Q: What does r2SCAN give for PbZnCa (P6₃/mmc)?
A: The absorptive part of the interband relative permittivity at 0.5 eV is 7.9, the absorptive part of the interband relative permittivity at 0.75 eV is 8.7, the absorptive part of the interband relative permittivity at 1 eV is 11, the absorptive part of the interband relative permittivity at 1.25 eV is 64, the absorptive part of the interband relative permittivity at 1.5 eV is 28 and the absorptive part of the interband relative permittivity at 2 eV is 39.

Task: estimate the r2SCAN result for Mo₄V₅Ta (P4/mmm).
Answer: absorptive part of the interband relative permittivity at 3 eV 22 and absorptive part of the interband relative permittivity at 5 eV 16

Q: What does r2SCAN give for filled β-Mn-type Pd₂Mo₃N?
A: The absorptive part of the interband relative permittivity at 0.5 eV is 127, the absorptive part of the interband relative permittivity at 0.75 eV is 68, the absorptive part of the interband relative permittivity at 1 eV is 71, the absorptive part of the interband relative permittivity at 1.25 eV is 55, the absorptive part of the interband relative permittivity at 1.5 eV is 47 and the absorptive part of the interband relative permittivity at 2 eV is 43.

Q: What does r2SCAN give for Ga₅IrMg (P4/mmm)?
A: The absorptive part of the interband relative permittivity at 0.5 eV is 49, the absorptive part of the interband relative permittivity at 0.75 eV is 38, the absorptive part of the interband relative permittivity at 1 eV is 39, the absorptive part of the interband relative permittivity at 1.25 eV is 41, the absorptive part of the interband relative permittivity at 1.5 eV is 41 and the absorptive part of the interband relative permittivity at 2 eV is 34.

Task: estimate the r2SCAN result for filled skutterudite Ru₄CaAs₁₂.
Answer: absorptive part of the interband relative permittivity at 3 eV 22 and absorptive part of the interband relative permittivity at 5 eV 13

Task: estimate the r2SCAN result for Zn₉Cu₂Sr₃ (Immm).
Answer: absorptive part of the interband relative permittivity at 0.5 eV 75, absorptive part of the interband relative permittivity at 0.75 eV 34, absorptive part of the interband relative permittivity at 1 eV 26, absorptive part of the interband relative permittivity at 1.25 eV 20, absorptive part of the interband relative permittivity at 1.5 eV 18 and absorptive part of the interband relative permittivity at 2 eV 16

Task: estimate the r2SCAN result for AuNaGe (Imm2).
Answer: absorptive part of the interband relative permittivity at 0.5 eV 23, absorptive part of the interband relative permittivity at 0.75 eV 17, absorptive part of the interband relative permittivity at 1 eV 14, absorptive part of the interband relative permittivity at 1.25 eV 9.6, absorptive part of the interband relative permittivity at 1.5 eV 9.5 and absorptive part of the interband relative permittivity at 2 eV 15

Task: estimate the r2SCAN result for AgEu (Pnma).
Answer: absorptive part of the interband relative permittivity at 0.5 eV 60, absorptive part of the interband relative permittivity at 0.75 eV 39, absorptive part of the interband relative permittivity at 1 eV 32, absorptive part of the interband relative permittivity at 1.25 eV 24, absorptive part of the interband relative permittivity at 1.5 eV 19 and absorptive part of the interband relative permittivity at 2 eV 12

Q: What does r2SCAN give for HfTiP2 (P63mc)?
A: The absorptive part of the interband relative permittivity at 3 eV is 11 and the absorptive part of the interband relative permittivity at 5 eV is 9.6.

Q: What does r2SCAN give for Sc5Ag3 (P63/mcm)?
A: The absorptive part of the interband relative permittivity at 0.5 eV is 84, the absorptive part of the interband relative permittivity at 0.75 eV is 44, the absorptive part of the interband relative permittivity at 1 eV is 39, the absorptive part of the interband relative permittivity at 1.25 eV is 23, the absorptive part of the interband relative permittivity at 1.5 eV is 17 and the absorptive part of the interband relative permittivity at 2 eV is 14.

Q: What does r2SCAN give for Al₃GaZn₄Ca₂ (P-4m2)?
A: The absorptive part of the interband relative permittivity at 0.5 eV is 29, the absorptive part of the interband relative permittivity at 0.75 eV is 20, the absorptive part of the interband relative permittivity at 1 eV is 16, the absorptive part of the interband relative permittivity at 1.25 eV is 15, the absorptive part of the interband relative permittivity at 1.5 eV is 14 and the absorptive part of the interband relative permittivity at 2 eV is 24.

Q: What does r2SCAN give for Sr3Ir2In3 (C2/m)?
A: The absorptive part of the interband relative permittivity at 0.5 eV is 64, the absorptive part of the interband relative permittivity at 0.75 eV is 38, the absorptive part of the interband relative permittivity at 1 eV is 28, the absorptive part of the interband relative permittivity at 1.25 eV is 24, the absorptive part of the interband relative permittivity at 1.5 eV is 19 and the absorptive part of the interband relative permittivity at 2 eV is 11.

Q: What does r2SCAN give for PdCoTa (Cmcm)?
A: The absorptive part of the interband relative permittivity at 0.5 eV is 30, the absorptive part of the interband relative permittivity at 0.75 eV is 33, the absorptive part of the interband relative permittivity at 1 eV is 27, the absorptive part of the interband relative permittivity at 1.25 eV is 22, the absorptive part of the interband relative permittivity at 1.5 eV is 24 and the absorptive part of the interband relative permittivity at 2 eV is 27.

Task: estimate the r2SCAN result for Al₅NiMnHf (I4mm).
Answer: absorptive part of the interband relative permittivity at 0.5 eV 34, absorptive part of the interband relative permittivity at 0.75 eV 29, absorptive part of the interband relative permittivity at 1 eV 37, absorptive part of the interband relative permittivity at 1.25 eV 33, absorptive part of the interband relative permittivity at 1.5 eV 29 and absorptive part of the interband relative permittivity at 2 eV 25

Q: What does r2SCAN give for AlV₈Ta₃ (P3m1)?
A: The absorptive part of the interband relative permittivity at 0.5 eV is 112, the absorptive part of the interband relative permittivity at 0.75 eV is 69, the absorptive part of the interband relative permittivity at 1 eV is 52, the absorptive part of the interband relative permittivity at 1.25 eV is 41, the absorptive part of the interband relative permittivity at 1.5 eV is 35 and the absorptive part of the interband relative permittivity at 2 eV is 30.

Task: estimate the r2SCAN result for AlB2-type LuB2 (P6/mmm).
Answer: absorptive part of the interband relative permittivity at 3 eV 7.4 and absorptive part of the interband relative permittivity at 5 eV 6.6

Task: estimate the r2SCAN result for Er2CdGe2 (P4/mbm).
Answer: absorptive part of the interband relative permittivity at 3 eV 20 and absorptive part of the interband relative permittivity at 5 eV 8.8

Q: What does r2SCAN+rVV10 give for Bi₄AgPt₃Sr₂ (P-4m2)?
A: The absorptive part of the interband relative permittivity at 3 eV is 12 and the absorptive part of the interband relative permittivity at 5 eV is 8.0.

Task: estimate the r2SCAN result for Sc₃CS₂ (C2/m).
Answer: absorptive part of the interband relative permittivity at 3 eV 7.2 and absorptive part of the interband relative permittivity at 5 eV 7.6

Q: What does r2SCAN give for CuYCaSi₃ (Fmmm)?
A: The absorptive part of the interband relative permittivity at 3 eV is 12 and the absorptive part of the interband relative permittivity at 5 eV is 8.6.

Task: estimate the r2SCAN result for YFeRuP2 (I-4m2).
Answer: absorptive part of the interband relative permittivity at 0.5 eV 27, absorptive part of the interband relative permittivity at 0.75 eV 30, absorptive part of the interband relative permittivity at 1 eV 26, absorptive part of the interband relative permittivity at 1.25 eV 18, absorptive part of the interband relative permittivity at 1.5 eV 18 and absorptive part of the interband relative permittivity at 2 eV 16

Q: What does r2SCAN give for Cu₂Pd₇Ca₃ (R-3m)?
A: The absorptive part of the interband relative permittivity at 0.5 eV is 38, the absorptive part of the interband relative permittivity at 0.75 eV is 29, the absorptive part of the interband relative permittivity at 1 eV is 42, the absorptive part of the interband relative permittivity at 1.25 eV is 39, the absorptive part of the interband relative permittivity at 1.5 eV is 33 and the absorptive part of the interband relative permittivity at 2 eV is 19.

Task: estimate the r2SCAN result for VMoC (P3m1).
Answer: absorptive part of the interband relative permittivity at 0.5 eV 29, absorptive part of the interband relative permittivity at 0.75 eV 24, absorptive part of the interband relative permittivity at 1 eV 34, absorptive part of the interband relative permittivity at 1.25 eV 41, absorptive part of the interband relative permittivity at 1.5 eV 32 and absorptive part of the interband relative permittivity at 2 eV 22

Task: estimate the r2SCAN result for AlAu₆Sr (R-3m).
Answer: absorptive part of the interband relative permittivity at 3 eV 7.6 and absorptive part of the interband relative permittivity at 5 eV 4.6

Task: estimate the r2SCAN result for GaCuPt₂Y (I-4m2).
Answer: absorptive part of the interband relative permittivity at 0.5 eV 70, absorptive part of the interband relative permittivity at 0.75 eV 65, absorptive part of the interband relative permittivity at 1 eV 53, absorptive part of the interband relative permittivity at 1.25 eV 22, absorptive part of the interband relative permittivity at 1.5 eV 15 and absorptive part of the interband relative permittivity at 2 eV 12

Q: What does r2SCAN give for BiAu₂Pd (Pmmn)?
A: The absorptive part of the interband relative permittivity at 3 eV is 13 and the absorptive part of the interband relative permittivity at 5 eV is 6.4.

Q: What does r2SCAN give for ZnPd₅La₂ (I4mm)?
A: The absorptive part of the interband relative permittivity at 3 eV is 12 and the absorptive part of the interband relative permittivity at 5 eV is 9.1.

Task: estimate the r2SCAN result for RuLaPO (P4/nmm).
Answer: absorptive part of the interband relative permittivity at 0.5 eV 0.07, absorptive part of the interband relative permittivity at 0.75 eV 0.52, absorptive part of the interband relative permittivity at 1 eV 2.7, absorptive part of the interband relative permittivity at 1.25 eV 3.3, absorptive part of the interband relative permittivity at 1.5 eV 4.7 and absorptive part of the interband relative permittivity at 2 eV 17

Q: What does r2SCAN give for Ni₃SrSi₂ (P6₃/mmc)?
A: The absorptive part of the interband relative permittivity at 3 eV is 8.1 and the absorptive part of the interband relative permittivity at 5 eV is 6.4.

Q: What does r2SCAN+rVV10 give for Bi₃Sr (Pm-3m)?
A: The absorptive part of the interband relative permittivity at 0.5 eV is 70, the absorptive part of the interband relative permittivity at 0.75 eV is 57, the absorptive part of the interband relative permittivity at 1 eV is 44, the absorptive part of the interband relative permittivity at 1.25 eV is 36, the absorptive part of the interband relative permittivity at 1.5 eV is 33 and the absorptive part of the interband relative permittivity at 2 eV is 16.

Task: estimate the r2SCAN result for In₇Ir₄Ca₃ (C2/m).
Answer: absorptive part of the interband relative permittivity at 0.5 eV 71, absorptive part of the interband relative permittivity at 0.75 eV 59, absorptive part of the interband relative permittivity at 1 eV 37, absorptive part of the interband relative permittivity at 1.25 eV 29, absorptive part of the interband relative permittivity at 1.5 eV 26 and absorptive part of the interband relative permittivity at 2 eV 17

Q: What does r2SCAN give for magnesium silicide (P4/nmm)?
A: The absorptive part of the interband relative permittivity at 3 eV is 28 and the absorptive part of the interband relative permittivity at 5 eV is 5.1.